DFT results

alpha-Si3N4 (-1.5% biaxial strain parallel to (11-20)) was studied in DFT-PBEsol, where its strain along the (11-20) plane normal equals 1.061 %.

tetragonal MnRbTe2 (space group I-4m2) (+2% biaxial strain parallel to (100)) was studied in PET-OMat-S (machine-learned potential), where its cell volume per atom equals 36.0 Å^3/atom.

A nanosheet of Al2Bi2As3Br3 was studied in DFT-HSE06 (remark: doubtful), where its EA equals 4.08 eV.

A nanosheet of Ga4TeSeS2 (ε_biax = +2% in plane) was studied in PBEsol+D3(BJ) (remark: doubtful), where its IP equals 5.63 eV.

Within DFT-PBE, orthorhombic Sn2Cu12SiGe (space group Fmm2) is found to have a lattice parameter a of 8.505 Å, a b-axis lattice constant of 11.06 Å, a lattice parameter c of 9.293 Å, a volumetric mass density of 8.366 g cm⁻³, an average distance from each atom to its closest neighbor of 2.594 Å and a shortest Ge–neighbor distance in the first coordination shell of 2.624 Å.

trigonal Sn3PtS7Se (space group P3m1) was studied in r2SCAN+rVV10, where its volumetric mass density equals 5.265 g cm⁻³, its average distance from each atom to its closest neighbor equals 2.538 Å, its lattice parameter a equals 3.649 Å, its lattice parameter c equals 23.38 Å and its average distance from the Pt site to its 6 nearest neighbors equals 2.414 Å.

Within MS2, monoclinic W2CdMgO8 (space group P2) (+2.4% axial strain in the [001] direction) is found to have a calculated min. direct gap of 3.286 eV.

tetragonal TiZrPb2O6 (space group I4/m) (biaxially strained by +2% in the (110) plane, cell otherwise fixed) was studied in PET-OMat-S (machine-learned potential), where its energy relative to the unstrained structure equals 12.13 meV per atom and its average of the two in-plane principal stresses (tension taken as positive) equals 6.804 GPa.

Within DFT-PBE, wolframite-type TaScO4 (space group P2/c) is found to have a shortest Ta nearest-neighbor distance of 1.904 Å.

Within PET-OMat-S (machine-learned potential), tetragonal CoRuAs (space group P4/nmm) is found to have an incompressibility of 205 GPa.

cubic Sn3Na (space group Pm-3m) (-2.4% axial strain in the [001] direction) was studied in DFT-PBEsol (remark: doubtful), where its Fermi velocity averaged over the Fermi surface equals 7.092 10⁵ m/s and its energy relative to the unstrained structure equals 2.184 meV per atom.

cubic Rh2CoO4 (space group Fd-3m) (-1.5% biaxial strain parallel to (001)) was studied in PET-OMat-S (machine-learned potential), where its energy relative to the unstrained structure equals 3.241 meV per atom and its average of the two in-plane principal stresses (tension taken as positive) equals -3.279 GPa.

Within PET-MAD-S 1.6 (machine-learned potential), rhombohedral HfTi4CN4 (space group R3m) is found to have a formation energy of -1.81 eV/atom.

Measurements on Pt (Fm-3m) find a shear modulus of 60.4 GPa (polycrystal), a Young's modulus of 171 GPa (face-centered cubic), a C11 of 347 GPa (fcc) and a C12 of 251 GPa (cubic, single crystal, 298 K). Within DFT-r2SCAN, Pt is found to have a density of states within about 0.2 eV of the Fermi energy of 1.771 states/eV per atom, a Fermi velocity averaged over the Fermi surface of 4.213 10⁵ m/s, an arithmetic mean of the Voigt and Reuss shear moduli of 54.62 GPa, a VRH-averaged elastic modulus E of 153.3 GPa, an elastic stiffness c11 of 319.7 GPa and an elastic stiffness c12 of 237.6 GPa.

Measurements on unstrained BaF2 (Fm-3m) find an electronic permittivity of 2.16. Within DFT (LDA), cubic BaF2 (space group Fm-3m) (-0.8% axial strain in the [111] direction) is found to have a direction-averaged optical dielectric constant of 2.375.

trigonal ZnCd2MgO4 (space group P3m1) was studied in MACE-MPA-0 (machine-learned potential), where its elastic stiffness c44 equals 19.60 GPa.